With r2SCAN+rVV10, we obtain for the reaction Si-O + HF → Si-F + H-O of one molecule with one Si-O bond in amorphous phase of Al₂SiO₅ (at one 1.61 Å bond picked for a low product, with the attacked Si bonded to 4 O, and the leaving O to 1 Si and 1 Al at an angle of 155° to the bond, in the product) (remark: a learned potential made the glass; other bonds change too; the molecule splits at another bond first) an interatomic distance from the attacked Si center to the leaving-group O of 3.14 Å, a Si–F distance (attacked atom to the molecule's F) of 1.69 Å, a r(F_mol···H_transferred) of 3.07 Å and a distance between the leaving O and the transferred H of 0.97 Å.

Calculations on the reaction Si-O + H2S → Si-SH + H-O of one molecule with one Si-O bond in amorphous SiO2 (at one 1.61 Å bond picked as typical, with the attacked Si bonded to 4 O, and the leaving O to 2 Si at an angle of 158° to the bond, in the product) with r2SCAN+rVV10 (remark: a learned potential made the glass) yield an interatomic distance from the attacked Si center to the leaving-group O of 3.32 Å, a Si–S distance (attacked atom to the molecule's S) of 2.13 Å, a r(S_mol···H_transferred) of 2.27 Å and a distance between the leaving O and the transferred H of 0.97 Å.

Calculations on the reaction Si-O + HCl → Si-Cl + H-O of one molecule with one Si-O bond in FSG (SiOF) with 7 at.% F (modeled as Si₃₆F₈O₆₈) (at one 1.59 Å bond picked as typical, with the attacked Si bonded to 1 F and 3 O, and the leaving O to 2 Si at an angle of 153° to the bond, with the molecule beside it, before it reacts) with r2SCAN+rVV10 (remark: the glass is a bond-switching model) yield an interatomic distance from the attacked Si center to the leaving-group O of 1.60 Å, a Si–Cl distance (attacked atom to the molecule's Cl) of 3.91 Å, a r(Cl_mol···H_transferred) of 1.29 Å and a distance between the leaving O and the transferred H of 3.11 Å.

With r2SCAN+rVV10, we obtain for the reaction Si-O + HF → Si-F + H-O of one molecule with one Si-O bond in a-SiO₂ with OH:Si = 1:6 (Si₃₆O₇₅H₆ cell) (after reaction at a typical 1.62 Å bond between the Si under attack (4 O neighbors) and the leaving O (2 Si neighbors, bond angle 142°)) (remark: the glass is a bond-switching model) an interatomic distance from the attacked Si center to the leaving-group O of 2.72 Å, a Si–F distance (attacked atom to the molecule's F) of 1.59 Å, a r(F_mol···H_transferred) of 3.25 Å and a distance between the leaving O and the transferred H of 0.97 Å.

With r2SCAN+rVV10, we obtain for the reaction Si-O + HBr → Si-Br + H-O of one molecule with one Si-O bond in amorphous organosilicate dielectric (SiCOH) containing one -CH3 group per silicon atom (simulated as Si₂₂C₂₂O₃₃H₆₆) (at one 1.65 Å bond picked for a low product, with the attacked Si bonded to 3 O and 1 C, and the leaving O to 2 Si at an angle of 128° to the bond, at the transition state) (remark: the glass is a bond-switching model) an interatomic distance from the attacked Si center to the leaving-group O of 2.21 Å, a Si–Br distance (attacked atom to the molecule's Br) of 2.49 Å, a r(Br_mol···H_transferred) of 2.14 Å and a distance between the leaving O and the transferred H of 0.99 Å.

Calculations on the reaction Si-O + H2O → Si-OH + H-O of one molecule with one Si-O bond in amorphous phase of Si₄O₅N₂ (in the product state for one 1.64 Å bond selected for its low-energy transition state, attacked Si coordinated to 3 O and 1 N, leaving O to 2 Si at 94° to that bond) with r2SCAN+rVV10 (remark: a learned potential made the glass) yield an interatomic distance from the attacked Si center to the leaving-group O of 3.01 Å, a Si–O distance (attacked atom to the molecule's O) of 1.64 Å, a r(O_mol···H_transferred) of 2.08 Å and a distance between the leaving O and the transferred H of 0.96 Å.

Calculations on the reaction Si-O + HF → Si-F + H-O of one molecule with one Si-O bond in phosphosilicate glass with one P to eight Si (modelled as Si32P4O74) (at one 1.6 Å bond picked as typical, with the attacked Si bonded to 4 O, and the leaving O to 2 Si at an angle of 156° to the bond, in the product) with r2SCAN+rVV10 (remark: the glass is a bond-switching model) yield an interatomic distance from the attacked Si center to the leaving-group O of 2.69 Å, a Si–F distance (attacked atom to the molecule's F) of 1.58 Å, a r(F_mol···H_transferred) of 4.07 Å and a distance between the leaving O and the transferred H of 0.97 Å.

Calculations on the reaction Si-O + H2O → Si-OH + H-O of one molecule with one Si-O bond in amorphous SiOC (9 at.% C, no H, modeled as Si₄₂C₁₀O₆₄) (pre-reaction complex at one 1.67 Å bond chosen for a low-energy transition state, attacked Si bonded to 4 O, leaving O bonded to 2 Si, Si–O–Si angle 133°) with r2SCAN+rVV10 (remark: the glass is a bond-switching model; other bonds change too) yield an interatomic distance from the attacked Si center to the leaving-group O of 1.67 Å, a Si–O distance (attacked atom to the molecule's O) of 5.48 Å, a r(O_mol···H_transferred) of 0.97 Å and a distance between the leaving O and the transferred H of 4.54 Å.

With r2SCAN+rVV10, we obtain for the reaction Si-O + NH3 → Si-NH2 + H-O of one molecule with one Si-O bond in borophosphosilicate glass with three B and two P to 14 Si (modelled as Si28B6P4O75) (at one 1.61 Å bond picked as typical, with the attacked Si bonded to 4 O, and the leaving O to 2 Si at an angle of 139° to the bond, with the molecule beside it, before it reacts) (remark: the glass is a bond-switching model) an interatomic distance from the attacked Si center to the leaving-group O of 1.61 Å, a Si–N distance (attacked atom to the molecule's N) of 4.06 Å, a r(N_mol···H_transferred) of 1.02 Å and a distance between the leaving O and the transferred H of 3.24 Å.

Calculations on the reaction Si-O + HBr → Si-Br + H-O of one molecule with one Si-O bond in amorphous organosilicate dielectric (SiCOH) averaging 0.67 methyl groups per silicon atom (simulated as Si₂₇C₁₈O₄₅H₅₄) (TS structure, for one Si–O bond (1.65 Å, Si–O–Si angle 127°) chosen for a low-lying TS, with 3 O and 1 C around the attacked Si and 2 Si around the leaving O) with r2SCAN+rVV10 (remark: the glass is a bond-switching model) yield an interatomic distance from the attacked Si center to the leaving-group O of 2.01 Å, a Si–Br distance (attacked atom to the molecule's Br) of 2.52 Å, a r(Br_mol···H_transferred) of 2.18 Å and a distance between the leaving O and the transferred H of 0.98 Å.

With r2SCAN+rVV10, we obtain for the reaction Si-O + HF → Si-F + H-O of one molecule with one Si-O bond in BSG dielectric containing four boron atoms per 15 silicon atoms (represented by Si₃₀B₈O₇₂) (pre-reaction complex at a representative 1.63 Å Si–O bond, attacked Si coordinated by 4 O, leaving O by 2 Si at 124° to that bond) (remark: the glass is a bond-switching model) an interatomic distance from the attacked Si center to the leaving-group O of 1.63 Å, a Si–F distance (attacked atom to the molecule's F) of 5.05 Å, a r(F_mol···H_transferred) of 0.95 Å and a distance between the leaving O and the transferred H of 3.17 Å.

Calculations on the reaction Si-O + HF → Si-F + H-O of one molecule with one Si-O bond in amorphous MgSiO3 (at one 1.59 Å bond picked for a low transition state, with the attacked Si bonded to 4 O, and the leaving O to 1 Si and 2 Mg at angles of 90° and 135° to the bond, in the product) with r2SCAN+rVV10 (remark: a learned potential made the glass; other bonds change too; the attacked bond doesn't fully break) yield an interatomic distance from the attacked Si center to the leaving-group O of 1.74 Å, a Si–F distance (attacked atom to the molecule's F) of 1.80 Å, a r(F_mol···H_transferred) of 1.93 Å and a distance between the leaving O and the transferred H of 0.97 Å.